DFT results

HCOOH adsorbed on Ir(211) precovered with 1.6 (MeCp) per nm², 1.82 nm² cell
functional: RPBE//rev-vdW-DF2
remark: the same calculation in rev-vdW-DF2 missed its lab check on clean surfaces; the clean surface's cell may differ in width
adsorption energy relative to that on the clean surface (positive = destabilized): 0.15 eV

PtF6 adsorbate on the Si-terminated (011) surface of PtSi (axis setting b < a < c) precovered with 5.1 F atoms per nm², 1.58 nm² cell
functional: RPBE//rev-vdW-DF2
remark: the same calculation in rev-vdW-DF2 missed its lab check on clean surfaces; the surface itself rearranges; an adsorbed state may be short-lived; it may split as it lands
adsorption energy relative to that on the clean surface (positive = destabilized): 2.87 eV

ZnCl2 adsorbed on Ru(0001) precovered with 15.7 Zn per nm², 1.02 nm² cell
functional: r2SCAN+rVV10//rev-vdW-DF2
remark: the same calculation in rev-vdW-DF2 missed its lab check on clean surfaces; an adsorbed state may be short-lived
adsorption energy relative to that on the clean surface (positive = destabilized): 1.01 eV

Si3H8/Cl-covered δ-Ni2Si(100) (b < a < c, Ni-terminated, 5.7 Cl/nm²), 1.05 nm² cell
functional: rev-vdW-DF2
remark: this method missed its lab check on clean surfaces; an adsorbed state may be short-lived; it may split as it lands; an adsorbate has partly split
adsorption energy relative to that on the clean surface (positive = destabilized): 1.96 eV

Ni(CH3CH(CH3)NCHCHNC(CH3)CH3)(iPr-dad) adsorbed on Ni/Si-terminated NiSi(111) precovered with 13.0 Si per nm², 1.54 nm² cell, iPr-dad: 1,4-diisopropyl-1,4-diazabutadiene
functional: RPBE//rev-vdW-DF2
remark: the same calculation in rev-vdW-DF2 missed its lab check on clean surfaces; the surface itself rearranges; the search may have missed a lower arrangement of the layer; the clean surface was searched harder than the layer
adsorption energy relative to that on the clean surface (positive = destabilized): 1.14 eV

Mo((CH3)3CN)2Cl2 adsorbed on Mo(110) precovered with 24.0 B per nm², 1.75 nm² cell
functional: RPBE//rev-vdW-DF2
remark: the same calculation in rev-vdW-DF2 missed its lab check on clean surfaces; an adsorbed state may be short-lived; it may split as it lands; the search may have missed a lower arrangement of the layer; the clean surface was searched harder than the layer
adsorption energy relative to that on the clean surface (positive = destabilized): 2.37 eV

SiHI2 adsorbed on Si-terminated MnP-type RhSi(011) (axes b < a < c) precovered with 4.4 PF3 per nm², 1.58 nm² cell
functional: RPBE//rev-vdW-DF2
remark: the same calculation in rev-vdW-DF2 missed its lab check on clean surfaces; an adsorbed state may be short-lived
adsorption energy relative to that on the clean surface (positive = destabilized): 2.31 eV

SiH3SiHSiH3 adsorbed on Co/Si-terminated CoSi(100) precovered with 1.9 (EtCp) per nm², 1.56 nm² cell
functional: r2SCAN+rVV10//rev-vdW-DF2
remark: the same calculation in rev-vdW-DF2 missed its lab check on clean surfaces; the slab's lower magnetic state isn't used; the clean surface's cell may differ in width
adsorption energy relative to that on the clean surface (positive = destabilized): 0.63 eV

Rh(C2H4)2(acetylacetonate) adsorbed on the Rh(111) surface pre-covered by 7.6 CO species per nm², 1.57 nm² cell, acac: acetylacetonate
functional: RPBE//rev-vdW-DF2
remark: the same calculation in rev-vdW-DF2 missed its lab check on clean surfaces; it may split as it lands
adsorption energy relative to that on the clean surface (positive = destabilized): 2.09 eV

AlH(CH3)2 adsorbed on Al/Sc-terminated Al3Sc(111) precovered with 5.2 I per nm², 1.16 nm² cell
functional: r2SCAN+rVV10//rev-vdW-DF2
remark: the same calculation in rev-vdW-DF2 missed its lab check on clean surfaces; an adsorbed state may be short-lived; it binds differently on the clean surface
adsorption energy relative to that on the clean surface (positive = destabilized): 0.52 eV

adsorbed CH on tetragonal WSi2(112) (Si termination, Si precoverage 14.5 nm⁻²), 1.24 nm² cell
functional: rev-vdW-DF2
remark: this method missed its lab check on clean surfaces; the surface itself rearranges; the search may have missed a lower arrangement of the layer
adsorption energy relative to that on the clean surface (positive = destabilized): -0.31 eV

Al(C2H5)3 adsorbed on Al-terminated θ-CuAl2(001) precovered with 1.1 iPr-amd per nm², 1.83 nm² cell, iPr-amd: N,N'-diisopropylacetamidinate
functional: RPBE//rev-vdW-DF2
remark: the same calculation in rev-vdW-DF2 missed its lab check on clean surfaces; the surface itself rearranges; the layer rearranges into a higher form than its reference, and a lower one may exist; the clean surface's cell may differ in width
adsorption energy relative to that on the clean surface (positive = destabilized): 0.74 eV

SiH3SiH2 adsorbed on a CoSi2(111) slab, Si-terminated and precovered with 2.7 Cp per nm², 1.49 nm² cell
functional: rev-vdW-DF2
remark: this method missed its lab check on clean surfaces; the layer rearranges into a higher form than its reference, and a lower one may exist; a bond is so stretched that an adsorbate may be little more than its pieces; the search may have missed a lower arrangement of the layer; the clean surface was searched harder than the layer; the clean surface's cell may differ in width
adsorption energy relative to that on the clean surface (positive = destabilized): 0.85 eV